DFT results

r2SCAN+U predicts that NaTlRhMo₂O₃(PO₄)₃ in #11 has an atomic volume of 13.1 Å3/atom.